gas-phase dissociative ionization e⁻ + Se(iPr)Cl → SeCl⁺ + iPr + 2 e⁻; PBE0-D3(BJ)//ωB97X-D3(BJ) (remark: not checked against measurements); 0 K thermochemical threshold energy: 11.75 eV
reaction of the F⁻ anion with Sc(OH)<sub>2</sub>(H<sub>2</sub>O)–NHSc(OH)<sub>2</sub>(H<sub>2</sub>O) (model compound for ScN) that cleaves the Sc–N linkage in water, 3 added explicit waters, c(etchant) = 1 mol/L, via initial addition of the new group to the metal; ωB97M-V/SMD//B3LYP-D4 (remark: this method missed its lab check; the metal has fewer neighbors than in many solids, so may react far more easily than its film; the metal may hold too few waters; ωB97M-V's barriers on metals are below measured ones; forms with a further bridge, which can be much lower, were left out); gas-phase electronic contribution to ΔG‡ at 25 °C: 61.1 kJ mol⁻¹; contribution of implicit solvation to the free energy of activation at 25 °C: -11.6 kJ mol⁻¹; zero-point energy contribution to the Gibbs free energy of activation at 25 °C: -3.9 kJ mol⁻¹; thermal enthalpy contribution to ΔG‡ at 25 °C: -2.6 kJ mol⁻¹; −TΔS‡ at 25 °C: 4.0 kJ mol⁻¹
amorphous HfO<sub>2</sub> with 6.7 OH/nm², reaction O-[C3H9Si]* + Ru(EtCp)2 → O-Ru(EtCp)* + [C3H9Si]EtCp (Ru(EtCp)2 = bis(ethylcyclopentadienyl)ruthenium) at a full inhibitor layer of (dimethylamino)trimethylsilane (bound by SiMe3(NMe2) + H* → SiC3H9* + C2H7N; 2.5 per nm²), less one molecule per cell,, surface cell area 1.19 nm², p = 10 Pa; transition-state theory on optB88-vdW//r2SCAN+rVV10 (remark: not checked against measurements; a higher saddle may lie on the way; an unconfirmed saddle; one patch of a glass that a learned potential made; with estimated vibrations); log10 of the net rate per site in s⁻¹ at 150 °C, for this reaction in the absence of competing ones: -37.3; log10 of the net rate per site in s⁻¹ at 250 °C, for this reaction in the absence of competing ones: -30.2; log10 of the net rate per site in s⁻¹ at 350 °C, for this reaction in the absence of competing ones: -25.6
clean Si(001)-2×1, calculated in a cell of four dimers, neutral Ge atom on Si's site, 1.18 nm² cell; HSE06-D3(BJ)//r2SCAN+rVV10 (remark: r2SCAN+rVV10 missed its lab check); segregation energy from the ninth atomic layer to the top atomic layer (negative if favourable): -0.33 eV; segregation energy from the ninth atomic layer to the second atomic layer (negative if favourable): -0.02 eV; segregation energy from the ninth atomic layer to the third atomic layer (between the dimer rows) (negative if favourable): -0.05 eV; segregation energy from the ninth atomic layer to the third atomic layer (under a dimer row) (negative if favourable): 0.05 eV; segregation energy from the ninth atomic layer to the fourth atomic layer (between the dimer rows) (negative if favourable): -0.05 eV; segregation energy from the ninth atomic layer to the fourth atomic layer (under a dimer row) (negative if favourable): 0.03 eV
single Co adatom on Ru(0001) covered by one pseudomorphic Au layer; transition-state theory on RPBE with r2SCAN+rVV10's prefactor (remark: not checked against measurements; the added element's arrangement is assumed; the prefactor is assumed, and may be tenfold off); adatom-surface atom exchange rate per path at 25 °C: 36000 s⁻¹; adatom-surface atom exchange rate per path at 100 °C: 1.3e+06 s⁻¹; adatom-surface atom exchange rate per path at 250 °C: 8.3e+07 s⁻¹; adatom-surface atom exchange rate per path at 400 °C: 8.1e+08 s⁻¹
low-density amorphous InGaZnO<sub>4</sub> (5.24 g/cm³), Ga atom (neighbours O at 1.81, 1.82 and 1.82 Å; H at 1.72 Å; nearest metal Ga at 3.22 Å; 1.72 Å from the defect) at an O vacancy holding two H (charge +2; as one H on metal and a hydroxyl; the missing O was bonded to 2 Ga and 2 Zn; nearest metals Ga at 1.8 Å, Ga at 1.9 Å, Zn at 2.6 Å, Zn at 3.4 Å and Zn at 3.6 Å); r2SCAN ΔSCF (remark: not checked against measurements; a learned potential made the glass; includes a lasting rearrangement of the glass; without the cell's charged background, about 0.2 eV higher per unit of positive charge); Ga 2p chemical shift in binding energy, referenced to the average of all Ga sites in the defect-free film: 0.25 eV
W (110), bare, reaction HfCp(NMe2)3 → C11H22HfN3* + H* (by C-H scission; HfCp(NMe2)3 = (cyclopentadienyl)tris(dimethylamido)hafnium) at a full inhibitor layer of methanethiol (bound by MeSH → CH3S* + ½ H2; 8.1 per nm²), less one molecule per cell,, lateral cell area: 1.48 nm²; optB88-vdW//r2SCAN+rVV10 (remark: not checked against measurements; an unconfirmed saddle; the reference layer relaxed to a lower form); transition-state energy referenced to the reactants at infinite separation: 1.67 eV; energy barrier with respect to the adsorbed state: 2.54 eV; increase in TS energy caused by the inhibitor, relative to the uninhibited surface, each at its best site: 4.19 eV
amorphous SiO2 with 4.1 OH per nm², reaction O-H* + HfCl4 → O-HfCl3* + HCl at a full inhibitor layer of (3-aminopropyl)triethoxysilane (bound by APTES + H* → SiC7H18NO2* + C2H6O; 1.4 per nm²), 1.45 nm² cell, gas at 10 Pa; transition-state theory on ωB97M-V//r2SCAN+rVV10 (remark: not checked against measurements; from a constrained structure, not a true saddle; one patch of a glass that a learned potential made; the products lie above the transition state; the slab has a lower form; with estimated vibrations); Arrhenius activation energy referenced to the adsorbed state at 250 °C: 0.12 eV; log10(k/s⁻¹) from the adsorbed state at 250 °C: 12.0; log10 of the reactive uptake coefficient at 250 °C: 0.0
amorphous InZnO_x (In/Zn = 1/1), O atom (neighbours Zn at 1.90 Å (which has 4 O), Zn at 1.99 Å (4 O), Zn at 2.01 Å (4 O), Zn at 2.05 Å (4 O); 2.31 Å from the defect) at interstitial H (charge -1; as H on metal; nearest metals Zn at 1.8 Å, In at 1.9 Å, Zn at 2.0 Å, Zn at 3.0 Å and In at 3.1 Å); HSE06 ΔSCF on r2SCAN geometries (remark: not checked against measurements; a learned potential made the glass; it may ionize in a larger cell; usually not the lowest form at this charge; without the cell's charged background, about 0.2 eV higher per unit of positive charge); O 1s chemical shift in binding energy, referenced to the average of all O sites in the defect-free film: -0.32 eV
bare Cu(111), Cl atom (bonded to 3 Cu of the surface) of reacted SiCl2 (split into ClSi (on Cu) and Cl (on Cu)), coverage 1.14 per nm²; RPBE ΔSCF on r2SCAN+rVV10 geometries (remark: its lab check passed, but had no case like this; other products may be lower); Fermi-referenced Cl 2p3/2 XPS binding energy calibrated to a single measured peak: 198.40 eV
aqueous Si(OH)<sub>3</sub>-CH<sub>2</sub>SiH<sub>3</sub> + OH⁻ reaction (Si-C bond broken, SiC or SiCO cluster model), 1 further explicit water, etchant at 1 mol/L, associative path; ωB97M-V/SMD//B3LYP-D4 (remark: this method missed its lab check; with so few waters the separated reactants lie too high, so the etchant seems too reactive); ΔG of the reactant complex vs. separated reactants (25 °C): -23.0 kJ mol⁻¹; activation free energy ΔG‡ from the isolated reactants to TS1 at 25 °C (H transfer with formation of the Si-O bond): 28.1 kJ mol⁻¹; Gibbs free energy of the intermediate (adduct) relative to the separated reactants at 25 °C: 1.8 kJ mol⁻¹; ΔG‡(TS2) with respect to the separated reactants for Si–C scission with H transfer at 25 °C: 65.1 kJ mol⁻¹; ΔG of the product complex vs. separated reactants (25 °C): -102.4 kJ mol⁻¹
interfacial Nb in the Mo(110)/Ta-TaN(0001) coincidence interface (Ta-terminated TaN, WC structure type), 1 solute per 1.05 nm², 15:14 surface unit cell match, twist angle 0.4°, TaN strain 1.4% and -0.7%; PBEsol (remark: the same calculation in r2SCAN missed its lab check; an idealized interface, with no sites tried inside the TaN); free-surface minus interface segregation energy per solute atom (Rice-Wang, negative = embrittling), with the solute on the Mo fracture surface: -0.24 eV